DFT results

At the HSE06 level, a Li–H defect pair (Li_Ga–H_i) in gallium nitride (charge +1, spin 1, about Cs symmetry, nucleus: Li with 4 N at 1.91 to 2.25 Å, 1 H at 2.01 Å and 3 Ga at 2.55 to 2.59 Å, part of the defect, 2.05 Å from the atom with the most spin) shows a ⁷Li isotropic hyperfine coupling constant of 8.87 MHz, a dipolar HFCC A_dip of ⁷Li (A∥ = A_iso + 2A_dip) of 2.26 MHz, a ⁷Li quadrupolar coupling constant C_Q of 0.27 MHz, an asymmetry parameter of the electric-field-gradient (EFG) tensor of 0.65, a spin density integrated over the atom's Voronoi cell of 0.074 electrons and a N_s↑ − N_s↓ in the atom's PAW sphere of 0.002 electrons.
According to r²SCAN on HSE06 geometries, an Ag–Li defect pair (Ag_Zn–Li_Zn) in zinc oxide (charge 0, spin 1, about Cs symmetry, nucleus: Li with 4 O at 1.94 to 2.05 Å, part of the defect, 3.36 Å from the atom with the most spin) has a ⁷Li isotropic hyperfine coupling constant of -0.74 MHz, a dipolar HFCC A_dip of ⁷Li (A∥ = A_iso + 2A_dip) of 0.79 MHz, a ⁷Li quadrupolar coupling constant C_Q of -0.10 MHz and a spin density integrated over the atom's Voronoi cell of -0.001 electrons.
According to r²SCAN on HSE06 geometries, a Ca–Li defect pair (Ca_Al–Li_Al) in aluminum nitride (charge 0, spin 1/2, about C1 symmetry, nucleus: Li with 4 N at 1.87 to 2.04 Å, part of the defect, 2.04 Å from the atom with the most spin) has a ⁷Li isotropic hyperfine coupling constant of -6.21 MHz, a dipolar HFCC A_dip of ⁷Li (A∥ = A_iso + 2A_dip) of -2.36 MHz and a spin density integrated over the atom's Voronoi cell of 0.044 electrons.
At the r²SCAN on HSE06 geometries level, Li on Mg's site next to N on O's site in MgO (space group Fm-3m) (charge -1, spin 1/2, about C4v symmetry, nucleus: Li with 5 O at 2.04 to 2.17 Å and 1 N at 2.23 Å, part of the defect, 2.23 Å from the atom with the most spin) shows a ⁷Li isotropic hyperfine coupling constant of 3.68 MHz, a dipolar HFCC A_dip of ⁷Li (A∥ = A_iso + 2A_dip) of 3.65 MHz, a ⁷Li quadrupolar coupling constant C_Q of -0.02 MHz and a spin density integrated over the atom's Voronoi cell of 0.033 electrons.